{"formula": "Ru2AgNi", "sg": "P4mm", "xc": "HSE", "average DOS within approximately ±0.2 eV of the Fermi level [states/eV per atom]": 0.798, "average v_F [10⁵ m/s]": 4.673}
{"formula": "CoNi2Ga", "sg": "P4/mmm", "case": "[001] axis strained uniaxially by -1%", "xc": "HSE", "average DOS within approximately ±0.2 eV of the Fermi level [states/eV per atom]": 0.316, "spin polarization around the Fermi energy [%]": -17.14, "maximum site-projected spin moment [μ_B]": 2.074}
{"formula": "ZrGa2-type TiAl2", "case": "under +2.25% shear between [100] and [001]", "xc": "r²SCAN", "average DOS within approximately ±0.2 eV of the Fermi level [states/eV per atom]": 0.403, "E(ε) − E(0) [meV per atom]": 2.586, "shear stress component [GPa]": 2.359}
{"formula": "ordered YFe2Si1.5Ge0.5", "sg": "Amm2", "xc": "HSE", "average DOS within approximately ±0.2 eV of the Fermi level [states/eV per atom]": 0.359}
{"formula": "Sn7C", "sg": "Pm", "case": "under +3.6% shear between [001] and [010]", "xc": "r²SCAN", "average DOS within approximately ±0.2 eV of the Fermi level [states/eV per atom]": 0.200, "E(ε) − E(0) [meV per atom]": 2.875, "shear stress component [GPa]": 0.861}
{"formula": "Mg2Y2AgAu3", "sg": "I4mm", "xc": "GGA-PBEsol", "average DOS within approximately ±0.2 eV of the Fermi level [states/eV per atom]": 0.512}
{"formula": "CaPtSi2", "sg": "P63/mmc", "case": "at the lattice parameters of CaNiSi2", "xc": "SOGGA", "average DOS within approximately ±0.2 eV of the Fermi level [states/eV per atom]": 0.402}
{"formula": "CdCuZn2", "sg": "P4/mmm", "xc": "HLE17", "average DOS within approximately ±0.2 eV of the Fermi level [states/eV per atom]": 0.252}
{"formula": "P2Te", "sg": "P21/m", "case": "at the lattice parameters of P2Se", "xc": "HSE06+D3(BJ)", "average DOS within approximately ±0.2 eV of the Fermi level [states/eV per atom]": 0.141}
{"formula": "Hf2AgNi3Al2", "sg": "P-4m2", "xc": "r²SCAN-L", "average DOS within approximately ±0.2 eV of the Fermi level [states/eV per atom]": 0.623}
{"formula": "CaIn3", "sg": "Fm-3m", "xc": "MS-B86bl", "remark": "doubtful", "average DOS within approximately ±0.2 eV of the Fermi level [states/eV per atom]": 0.562, "average v_F [10⁵ m/s]": 9.025}
{"formula": "ordered Si0.5Ge0.1Sn0.4", "sg": "R3m", "xc": "optB86b-vdW", "average DOS within approximately ±0.2 eV of the Fermi level [states/eV per atom]": 0.028}
{"formula": "ScCoAl5", "sg": "P4/mmm", "xc": "r²SCAN-L", "average DOS within approximately ±0.2 eV of the Fermi level [states/eV per atom]": 0.316}
{"formula": "FeCu2Ga4", "sg": "I4/mmm", "case": "-1% biaxial strain in the (100) plane", "xc": "HSE", "average DOS within approximately ±0.2 eV of the Fermi level [states/eV per atom]": 0.314, "E(ε) − E(0) [meV per atom]": 2.222, "direction-averaged in-plane stress σ_ip (positive for tension) [GPa]": -2.574}
{"formula": "delta1-molybdenum mononitride", "case": "under +3.6% shear between [11-20] and [0001]", "xc": "MS0", "average DOS within approximately ±0.2 eV of the Fermi level [states/eV per atom]": 0.537, "average v_F [10⁵ m/s]": 6.334, "E(ε) − E(0) [meV per atom]": 4.911, "shear stress component [GPa]": 4.583}
{"formula": "Sc2B", "sg": "P-3m1", "xc": "optPBE-vdW", "average DOS within approximately ±0.2 eV of the Fermi level [states/eV per atom]": 1.093, "average v_F [10⁵ m/s]": 1.999}
{"formula": "ZrPt2S2Te4", "sg": "P3m1", "case": "(0001) biaxial strain, ε = +2.25%", "xc": "rVV10", "average DOS within approximately ±0.2 eV of the Fermi level [states/eV per atom]": 0.502, "E(ε) − E(0) [meV per atom]": 8.985, "direction-averaged in-plane stress σ_ip (positive for tension) [GPa]": 2.519}
{"formula": "TiVCo2Bi2", "sg": "P-4m2", "xc": "r²SCAN", "remark": "doubtful", "average DOS within approximately ±0.2 eV of the Fermi level [states/eV per atom]": 0.396, "spin polarization around the Fermi energy [%]": 99.08, "maximum site-projected spin moment [μ_B]": 1.990}
{"formula": "Ti2S", "sg": "P63/mmc", "xc": "HSE", "average DOS within approximately ±0.2 eV of the Fermi level [states/eV per atom]": 0.419}
{"formula": "RuCu8", "sg": "I4/mmm", "case": "at the lattice parameters of RuNi8", "xc": "GGA-PBEsol", "average DOS within approximately ±0.2 eV of the Fermi level [states/eV per atom]": 0.628}
{"formula": "MgScGa2", "sg": "P4/mmm", "xc": "r²SCAN+D3(BJ)-ATM", "average DOS within approximately ±0.2 eV of the Fermi level [states/eV per atom]": 0.271}
{"formula": "Sr2YScNi4Zn2", "sg": "C222", "xc": "r²SCAN+rVV10", "average DOS within approximately ±0.2 eV of the Fermi level [states/eV per atom]": 0.632}
{"formula": "YGe3", "sg": "Cmcm", "case": "[010] axis strained uniaxially by -2%", "xc": "r²SCAN+D3(BJ)-ATM", "average DOS within approximately ±0.2 eV of the Fermi level [states/eV per atom]": 0.304, "E(ε) − E(0) [meV per atom]": 3.434, "stress along the uniaxial loading direction (positive for tension) [GPa]": -2.723}
{"formula": "W2PtNi", "sg": "Pmm2", "xc": "r²SCAN", "average DOS within approximately ±0.2 eV of the Fermi level [states/eV per atom]": 0.634, "average v_F [10⁵ m/s]": 3.955, "Drude plasma energy ħω_p averaged over directions [eV]": 4.955, "direction-averaged resistivity scaling figure of merit (ρ_0λ) [10⁻¹⁶ Ω m²]": 10.04}